DFT results

Task: estimate the LDA result for a neutral In self-interstitial in cesium potassium indium chloride (CsK2InCl6) (R3) (supercell size: 40 atoms) (remark: doubtful: the run may have ended in a false, metastable or unconverged electronic or spin state).
Answer: M_tot per cell 0.000 μ_B and largest local magnetic moment (spin contribution) 0.000 μ_B

Task: estimate the PBEsol result for MoVSe2Te2 (P3m1).
Answer: DOS within ~0.4 eV of EF 0.291 states/eV per atom, spin polarisation of the electronic states near the Fermi level -25.94 % and largest local magnetic moment (spin contribution) 1.133 μ_B

Task: estimate the HSE06 result for a (110) slab of Hf-Ti-Cu compound HfTiCu (I4mm) (10.7 Å thick layer).
Answer: work function 3.98 eV

Task: estimate the r2SCAN+D3(BJ) result for Al substituting for Zn (site 4 of 4) in Mg2Zn4SSe5 (P3m1) (25% Al) (remark: doubtful).
Answer: M_tot per cell 0.203 μ_B and largest local magnetic moment (spin contribution) 0.058 μ_B

Task: estimate the SevenNet-l3i5 (machine-learned potential) result for a substitutional Nb impurity at the Zr site (16-fold site) in Zr-Co-Ga compound Zr2CoGa (P21/m) (on 1 of 16 sublattice sites) (remark: doubtful: it relaxed to a cell whose proportions differ from the given one's by over 8%).
Answer: substitutional energy 0.46 eV

Q: What does LDA+SOC give for the Mg-Zr-Rh-In compound MgZrRhIn (F-43m)?
A: The reciprocal of the direction-averaged inverse hole effective mass is 0.805 m0, the G_VRH is 51.20 GPa, the VRH-averaged elastic modulus E is 136.6 GPa, the elastic stiffness c11 is 165.1 GPa and the elastic stiffness c12 is 122.4 GPa.

Q: What does r2SCAN give for magnesium gold germanide (Mg5Au4Ge) (P4/mmm)?
A: The formation energy per atom is -0.50 eV atom⁻¹.

Task: estimate the HISS result for neutral N in an interstitial position in Ag-Al compound Ag4Al3 (Immm) (supercell size: 35 atoms).
Answer: DOS within ~0.4 eV of EF 0.221 states/eV per atom

Task: estimate the DD-r2SCANH result for CdZn5SeTe5 (P3m1).
Answer: calculated largest eigenvalue gap in the neighborhood of the Fermi level 2.189 eV and calculated energy gap between occupied and unoccupied states 2.189 eV

Q: What does r2SCAN+SOC give for a (100) slab of Pd-Au-In compound Pd3AuIn (Cmcm) (9.2 Å thick layer) (remark: doubtful: it includes the strain energy of another functional's geometry)?
A: The E_surf is 1.25 J/m^2.

Q: What does PBEsol give for iron silicide (Fe8Si) (I4/mmm) (remark: doubtful)?
A: The elastic stiffness c13 is 109.2 GPa, the elastic stiffness c33 is 360.0 GPa, the elastic stiffness c44 is 187.8 GPa, the largest local magnetic moment (spin contribution) is 0.901 μ_B, the Poisson's ratio (Hill) is 0.191 and the polycrystalline longitudinal sound velocity is 6.734 km s⁻¹.

Q: What does PBEsol give for a (11-20) slab of barium gold silicide (BaAu3Si) (R3m) (13.5 Å thick layer) (remark: doubtful: the cells may differ in a second way, such as a distortion that only some of them made, so their differences needn't come from the stated change)?
A: The work function is 3.86 eV.

Task: estimate the HSE06 result for a neutral Y monovacancy (next to 1 Ge and 6 Pd) in yttrium palladium germanide (Y4Pd3Ge) (Pmm2) (supercell size: 32 atoms).
Answer: DOS within ~0.4 eV of EF 0.459 states/eV per atom

Task: estimate the HISS result for a neutral Zn vacancy in Cu2ZnAlSe4 (I-42m) (32-atom cell).
Answer: DOS within ~0.4 eV of EF 0.459 states/eV per atom

Q: What does AM05 give for a substitutional Ni impurity at the Hf site (4-fold site) in hafnium germanide (Hf3Ge2) (P4/mbm) (on 1 of 18 sublattice sites)?
A: The DOS within ~0.4 eV of EF is 0.661 states/eV per atom.

Task: estimate the HSE06 result for a B4CO4(110) slab (I-4) (4.0 Å thick layer).
Answer: E_surf 0.42 J/m^2